DFT results

Q: What does ωB97M-V//ωB97X-D3(BJ) give for the gas-phase ion-pair formation e⁻ + Zr(MeCp)(OMe) → Zr(OMe)⁺ + MeCp⁻ + e⁻ (remark: not checked against measurements)?
A: The thermodynamic threshold energy at 0 K is 8.75 eV.

Task: estimate the HSE06 on r²SCAN geometries result for a Zn atom (neighbours O at 1.88, 2.01 and 2.14 Å; H at 1.61 Å; nearest metal In at 3.27 Å; 1.61 Å from the defect) at interstitial H (charge -1; as H on metal; nearest metals Zn at 1.6 Å, In at 2.1 Å, Ga at 2.7 Å, In at 2.8 Å and In at 3.3 Å) in a-InGaZnO (In:Ga:Zn = 2:2:1) (remark: such values missed their lab check; a learned potential made the glass; usually not the lowest form at this charge; includes a lasting rearrangement of the glass).
Answer: zinc-67 quadrupolar coupling C_Q -28.4 MHz and asymmetry parameter η of the electric field gradient tensor 0.65

Task: estimate the HSE06 band edges on the r²SCAN+rVV10 line-up result for a shorted capacitor of polar (Pca21) Hf0.5Zr0.5O2 (001) between Mo(110) electrodes (8 cation planes thick, ordered alloy, bcc Mo strained to fit the film, abrupt single-domain model, polarization counted from cubic fluorite, with 1/2 O removed and 1/2 N added for each outermost cation at its top interface, polarized toward the top interface) (remark: this method missed its lab check).
Answer: Schottky barrier for electrons ΦBn (P away from the contact) 2.04 eV, electron barrier Φe at the interface with positive bound polarization charge 1.76 eV, Φp (P pointing away from the interface) 3.74 eV and hole barrier height for polarization directed toward the interface 4.02 eV

Task: estimate the ωB97M(2)//PBE0-D3(BJ) result for the gas-phase reaction SbCl2(NMe2) → SbCl2 + NMe2 (remark: not checked against measurements).
Answer: reaction enthalpy for bond cleavage at 298 K 245.1 kJ mol⁻¹

Q: What does CCSD(T)//ωB97X-D3(BJ) give for the gas-phase dissociation Te(NH2)(NEtMe) → Te(NEtMe) + NH2 (remark: not checked against measurements)?
A: The bond dissociation energy (BDE) at 0 K is 2.23 eV.

Task: estimate the r²SCAN ΔSCF on r²SCAN+rVV10 geometries result for a C atom (in C6H19N3Sb; bonded to 3 H and N; C-N 1.45 Å; one of 4 alike) of reacted Sb(NMe2)3 (turned into C6H19N3Sb (with H from the slab, on O)) on low-cristobalite SiO2 (101) facet terminated by single silanols at 4.9/nm² (coverage 0.61 per nm²) (remark: not checked against measurements; other products may be lower).
Answer: initial-state part of the C 1s shift (relative to C bonded to 3 H and N in gaseous Sb(NMe2)3) 0.79 eV

Task: estimate the r2SCAN meta-GGA result for Mo on Al's site in Al7BN8 (space group Cm) (an ordered alloy, on the 4b site with 4 N neighbours at a mean 1.90 Å).
Answer: distance between Mo and its nearest neighbor N in the +3 charge state 1.80 Å, Mo displacement from the ideal lattice site, charge state +3 0.14 Å, distance between Mo and its nearest neighbor N in the +2 charge state 1.81 Å, Mo displacement from the ideal lattice site, charge state +2 0.14 Å, distance between Mo and its nearest neighbor N in the +1 charge state 1.95 Å and Mo displacement from the ideal lattice site, charge state +1 0.17 Å

Q: What does r2SCAN meta-GGA give for a vacant oxygen site near the boundary between the Al2O3 overlayer and arsenic-terminated In0.5Ga0.5As(001) (1.8 Å into the amorphous Al2O3 from interface 1, the upper As-terminated (001) face of In0.5Ga0.5As against Al2O3, total charge +1, reaction: H in the O vacancy → the vacancy + H on a nearby anion) (remark: one path at one site in one model; an end point may not be fully relaxed; more than one step, with one saddle converged; the path dips below its end; not checked against measurements)?
A: The energy of the transition state relative to the final state is 0.46 eV.

Q: What does PBEsol on r²SCAN geometries give for Zn on In's site at the inversion domain boundary of the type IDB* on (10-10) in InN (space group P63mc) (charge -1) (remark: not checked against measurements)?
A: The segregation energy at the site closest to the fault plane (negative = bound) is -0.050 eV.

Q: What does ωB97M-V//ωB97X-D3(BJ) give for gaseous P(CF3)3 (name: tris(trifluoromethyl)phosphine)?
A: The P 3p contribution to the orbital from which the electron is removed in vertical ionisation is 63 %, the F 2p contribution to the orbital from which the electron is removed in vertical ionisation is 16 %, the P 3s contribution to the orbital from which the electron is removed in vertical ionisation is 12 %, the C 2p contribution to the orbital from which the electron is removed in vertical ionisation is 5 % and the RMS radius of the vertically ionized orbital is 1.6 Å.

Task: estimate the HSE06 hybrid DFT result for the point defect V_Ga in zinc-blende GaP (space group F-43m) (charge 0, spin 3/2, about Td symmetry, nucleus: Ga with 4 P at 2.36 to 2.37 Å, 5.98 Å from the atom with the most spin, mean of 12 alike).
Answer: spin-up minus spin-down electron count in the atom's Voronoi cell 0.006 electrons, spin-up minus spin-down p occupation in the atom's PAW sphere 0.005 electrons and d-projected spin magnetization within the atom's PAW sphere 0.002 electrons

Q: What does r²SCAN+rVV10 give for a Si atom (in H4NSi3; bonded to H and N, and to O and 2 Ru of the surface; one of 2 alike) of reacted trisilylamine (split into H4NSi3 (on O and Ru) and 5 × H (on Ru)) on Ru(0001) surface with a 1/4 ML p(2×2) oxygen adlayer in hcp hollow sites (coverage 0.99 per nm²) (remark: other products may be lower)?
A: The length of the Si–H bond is 1.48 Å, the length of the Si–N bond is 1.93 Å, the distance from adsorbate Si to the bonded surface O atom is 1.72 Å, the min. Si-Ru bond length (to surface) is 2.43 Å, the maximum bond length r_max(Si–Ru_surf) is 2.50 Å and the height along the surface normal, measured from the adsorbate-free slab's topmost heavy atom is 0.8 Å.

Q: What does PBEsol on r²SCAN geometries give for Ta_Ru substitutional defect in amorphous Ru37Ta37N26 (mean over sites) (remark: not checked against measurements; a learned potential made the glass; only 2 sites gave a value)?
A: The substitutional energy with respect to bulk tantalum and bulk ruthenium is -0.04 eV.

Q: What does optB88-vdW//r²SCAN+rVV10 give for the reaction WCl5 → WCl4* + Cl* at a full inhibitor layer of acetic acid (bound by AcOH → C2H3O2* + ½ H2; 7.4 per nm²), less one molecule per cell, on bare W(110) (1.48 nm² cell) (remark: not checked against measurements; the inhibitors move aside, over an unknown barrier)?
A: The apparent barrier (transition state vs. separated reactants) is 0.62 eV and the final-state energy with products adsorbed, relative to reactants at infinite separation is -0.43 eV.

Task: estimate the harmonic transition-state theory on RPBE//rev-vdW-DF2 result for WO2F2* → WOF2* + O* on the Si-terminated tetragonal WSi2(112) surface.
Answer: log10 k_fwd (s⁻¹) at 200 °C -2.0, log10 k_fwd (s⁻¹) at 300 °C 0.6, log10 k_fwd (s⁻¹) at 400 °C 2.4 and log10 of the reaction probability per incident gas molecule at 300 °C -2.3

Q: What does r2SCAN meta-GGA give for an O atom (bonded to 4 In; 3.23 Å from the defect) at interstitial H (charge +1; as a hydroxyl; nearest metals In at 2.4 Å, Zn at 2.5 Å, In at 2.6 Å, Zn at 2.9 Å and In at 3.2 Å) in amorphous indium-zinc oxide (5:1 In:Zn) (remark: such values missed their lab check; a learned potential made the glass)?
A: The C_Q(¹⁷O) is 1.28 MHz and the asymmetry parameter η of the electric field gradient tensor is 0.49.

Q: What does r²SCAN+rVV10 give for the etch step (*Ge)2(*GeCl)SiCl → the surface without it + SiCl2(g) (SiCl2 leaving, with its neighbour's Cl; Ge in place of three of the site's Si neighbours) on Si(100) 2×1 with both atoms of every dimer bearing one Cl (1.18 nm² cell) (remark: this method missed its lab check on desorption; for the first to leave a perfect terrace)?
A: The overall reaction energy to the desorbed products is 4.34 eV and the energy change on desorption of the gaseous product is 0.59 eV.

Task: estimate the B2GP-PLYP-D3(BJ)//ωB97X-D3(BJ) result for the gas-phase dissociation Y(NH2)3 → Y(NH2)2 + NH2 (remark: not checked against measurements).
Answer: bond dissociation energy (BDE) at 0 K 4.13 eV

Q: What does transition-state theory on ωB97M(2)//PBE0-D3(BJ) give for the gas-phase reaction TaBr5 + H2S → TaBr4(SH) + HBr (remark: not checked against measurements; the barrier from the reactants' complex may be much higher)?
A: The lg(k′/s⁻¹) at 200 °C and 100 Pa coreactant partial pressure, pseudo-first-order is -0.9, the lg(k′/s⁻¹) at 300 °C and 100 Pa coreactant partial pressure, pseudo-first-order is -0.3 and the lg(k′/s⁻¹) at 400 °C and 100 Pa coreactant partial pressure, pseudo-first-order is 0.1.

Task: estimate the rev-vdW-DF2//r²SCAN+rVV10 result for the reaction Si3H8(g) → Si2H5* + SiH3* (dissociative adsorption) at the two atoms of one dimer (bare Ge and bare Ge) on otherwise H-covered Ge(001) with a (2×1) reconstruction (2.56 nm² cell) (remark: r2SCAN+rVV10 missed its lab check on barriers; one fragment hasn't reached its own site; other bonds change too).
Answer: ΔE‡_rev 0.19 eV

Q: What does r2SCAN meta-GGA give for the point defect W_Nb in niobium nitride Nb4N3 (space group I4/mmm) (the lowest of the inequivalent sites, rich limits set by the pure elements or spontaneous vacancies, ignoring other compounds) (remark: not checked against measurements)?
A: The E_sol(W), Nb-rich, μ_W = E_bulk(W) is 1.40 eV and the E_sol(W), N-rich, μ_W = E_bulk(W) is -0.23 eV.

Q: What does rev-vdW-DF2 give for the reaction MoH2Cp2* → MoH2(Cp)* + (Cp)* on Mo(110) precovered with 6.8 O per nm² (1.75 nm² cell) (remark: this method missed its lab check on clean surfaces' barriers)?
A: The activation energy (Ea) relative to the adsorbed reactant state is 0.06 eV and the transition-state energy relative to the gas-phase reactant is -2.99 eV.

Task: estimate the r²SCAN+rVV10 result for SrTiO3 (perovskite, 4 f.u. cell, 1 Zr in place of Ti) ((001) film at -3% biaxial strain, space group P4, pseudocubic axes a ≤ b) (remark: not checked against measurements; for one orientation of the dopants).
Answer: unit-cell dimension a 3.834 Å, unit-cell edge length b 3.834 Å, lattice parameter c 4.084 Å, volume per formula unit 60.04 Å3 and mean interoctahedral B–X–B bond angle 166.6 deg

Task: estimate the TASK on r²SCAN geometries result for B-doped Si (Fd-3m, 3.9×10²⁰ cm⁻³, 0.781 at.% substitutional B) (periodic array of neutral dopants, at the undoped r2SCAN lattice, no spin-orbit coupling) (remark: not checked against measurements).
Answer: Fermi level position below the VBM in a rigid-band model of the undoped host with the same number of holes 0.187 eV and density of states at the Fermi energy for a rigid-band model of the pristine host with equal hole density 3.2e+21 per eV per cm³

Q: What does rev-vdW-DF2//r²SCAN+rVV10 give for the etch step (*N)2(*NH)SiF + COF2(g) → (*N)2SiF2 + *NH(COF) (COF2 breaking the Si-N back bond (to *NH)) on β-Si3N4(0001) with 6.0 NH2 and 6.0 NH per nm² (1.50 nm² cell) (remark: not checked against measurements)?
A: The initial-state adsorption energy E_ads (negative values indicate binding) is -0.29 eV and the ΔE from the separated reactants to the product is 1.68 eV.

Q: What does r²SCAN+rVV10 give for a slab model of the antipolar orthorhombic Pbca ZrO2 (010) surface (free-standing, 6 cation layers) (indexed on a 10.1 × 5.3 × 5.1 Å cell, with 5 H2O taken up on each face per 51 Å² cell) (remark: not checked against measurements)?
A: The average net Bader charge of surface H2O not coordinated to any cation is -0.01 e.

Task: estimate the optB88-vdW//rev-vdW-DF2 result for the elementary step BC* → C* + B* over the aluminum-terminated (100) facet of RuAl (remark: the same calculation in rev-vdW-DF2 missed its lab check).
Answer: activation energy (Ea) relative to the adsorbed reactant state 2.18 eV

Q: What does r²SCAN + Boltzmann transport with a constant relaxation time give for YPtAl intermetallic (space group Pnma) (r2SCAN structure, axes b < a < c) (remark: this method missed its lab check on Hall coefficients for a constant mean free path; the mean Hall coefficient's sign depends on the scattering that is assumed)?
A: The 295 K ordinary Hall coeff. (low field, B along a, − for electrons, + for holes) is 4.24 ×10⁻¹⁰ m³/C, the ordinary low-field Hall coefficient RH for B ∥ b at 295 K (negative for electrons) is -2.95 ×10⁻¹⁰ m³/C, the low-field ordinary Hall coeff. (295 K, B ∥ c, n-type negative) is 4.22 ×10⁻¹⁰ m³/C and the ordinary RH at 295 K (low-field limit, directional average, negative if electron-like) is 1.84 ×10⁻¹⁰ m³/C.

Task: estimate the ωB97M-V/SMD//B3LYP-D4 with 12 explicit outer waters result for [YF4(H2O)3]- (solvent: water) (capped trigonal prismatic, singlet).
Answer: total IAO charge of the explicit outer hydration shell -0.24 e

Task: estimate the HSE06 hybrid DFT result for Zn on Mo's site in free-standing monolayer 2H-MoTe2 (remark: the defect holds the carrier little better than the perfect sheet does; a charge is only barely stable; such values missed their lab check).
Answer: E(-1/-2) - E_VBM 1.47 eV, E_CBM - E(-1/-2) 0.09 eV and Fermi-level position of the -1/-2 charge-state transition, with the vacuum level as zero -3.74 eV

Q: What does HSE06 hybrid DFT give for In hopping between interstitial positions in ordered Hf0.5Zr0.5O2 (space group Pc) (an ordered alloy, path: the lowest for long-range travel along one line, charge +3) (remark: depends on the cell's size; not checked against measurements)?
A: The migration energy ΔEm is 2.32 eV.

Task: estimate the RPBE//rev-vdW-DF2 result for CH3CH2CH on Pt(111) (remark: the same calculation in rev-vdW-DF2 missed its lab check).
Answer: reaction energy of formation from gaseous CH4 and gaseous H2 2.74 eV